Calculated properties

Within PBE, 4H-GeC (initial space group P63mc, form 1) (remark: doubtful: it includes the strain energy of another functional's geometry) is found to have an energy relative to the R-3m structure of -99.90 meV/atom.
Within LAK, Mg3 O4 Zn1 [#65] (remark: doubtful: it includes the strain energy of another functional's geometry) is found to have an energy relative to the R-3m structure of -1.37 meV/atom.
Hf1 O4 Zr1 [#65] was studied in vdW-DF-cx (remark: doubtful: it includes the strain energy of another functional's geometry), where its energy relative to the R-3m structure equals 17.52 meV/atom.
Hf1 O4 Sn1 [#88] was studied in r²SCAN, where its energy relative to the R-3m structure equals -96.45 meV/atom.
Cd1 Cl2 [#164] was studied in PET-OMAD-S+D3(BJ) (machine-learned potential), where its energy relative to the R-3m structure equals -0.25 meV/atom.
zincblende SiGe was studied in LDA, where its energy relative to the R-3m structure equals 6.49 meV/atom.
CuAu-ordered InGaSb2 [P-4m2] was studied in PBEsol, where its energy relative to the R-3m structure equals -104.4 meV/atom.
Within LDA, Cr1 S2 [#122] (remark: doubtful: it includes the strain energy of another functional's geometry) is found to have an energy relative to the R-3m structure of 324.7 meV/atom.
C1 Pb1 [#187] was studied in PET-MAD-S 1.6 (machine-learned potential), where its energy relative to the R-3m structure equals 1052 meV/atom.
GaP [P63/mmc] was studied in WC (remark: doubtful: it includes the strain energy of another functional's geometry), where its energy relative to the R-3m structure equals 264.6 meV/atom.
EuGe2-type CaSi2 [#164] was studied in PBE (remark: doubtful: it includes the strain energy of another functional's geometry), where its energy relative to the R-3m structure equals 20.94 meV/atom.
Within PBE, Si1 Sn1 [#216] is found to have an energy relative to the R-3m structure of -93.52 meV/atom.
Within PBEsol, CaC2-III [C2/m] is found to have an energy relative to the R-3m structure of -50.19 meV/atom.
Co1 Li1 O2 [#123] was studied in r²SCAN (remark: doubtful: it includes the strain energy of another functional's geometry), where its energy relative to the R-3m structure equals 223.2 meV/atom.
In [#12] was studied in revPBE (remark: doubtful: it includes the strain energy of another functional's geometry), where its energy relative to the R-3m structure equals -0.41 meV/atom.
Within PBE, Ca1 Ga2 [#141] (remark: doubtful: it includes the strain energy of another functional's geometry) is found to have an energy relative to the R-3m structure of -120.2 meV/atom.
Within PBE+D3(BJ), In2Te3 [C2/m] is found to have an energy relative to the R-3m structure of 48.06 meV/atom.
Ag1 Co1 O2 [#186] was studied in BLYP, where its energy relative to the R-3m structure equals 4.59 meV/atom.
Within LAK, Ge1 Sb2 Te4 [#119] (remark: doubtful: it includes the strain energy of another functional's geometry) is found to have an energy relative to the R-3m structure of -29.49 meV/atom.
Within MACE-MPA-0 (machine-learned potential), O4 Ti1 Zr1 [#88] is found to have an energy relative to the R-3m structure of -168.4 meV/atom.
Sb [Im-3m] was studied in PBE+D3(BJ), where its energy relative to the R-3m structure equals 163.1 meV/atom.
Within PBE, InGaN2 [Pna21] is found to have an energy relative to the R-3m structure of -385.6 meV/atom.
Within AM05+SOC, Ge1 Sn1 [#194] (remark: doubtful: it includes the strain energy of another functional's geometry) is found to have an energy relative to the R-3m structure of 58.59 meV/atom.
CaGe2 [Cmmm] was studied in PBE+D3(BJ) (remark: doubtful: it includes the strain energy of another functional's geometry), where its energy relative to the R-3m structure equals 98.17 meV/atom.
Within SevenNet-0 (machine-learned potential), Ni3Cu [Cmmm] is found to have an energy relative to the R-3m structure of 44.68 meV/atom.
Within PBE, B4 MgO is found to have an energy relative to the R-3m structure of 11.97 meV/atom.
AuAg3 [P63/mmc] was studied in PBE (remark: doubtful: it includes the strain energy of another functional's geometry), where its energy relative to the R-3m structure equals -13.60 meV/atom.
Within LDA+U, Co1 Na1 O2 [#59] (remark: doubtful: it includes the strain energy of another functional's geometry) is found to have an energy relative to the R-3m structure of 248.0 meV/atom.
Within WC, Pb2SSe [P4/mmm] (remark: doubtful: it includes the strain energy of another functional's geometry) is found to have an energy relative to the R-3m structure of 12.81 meV/atom.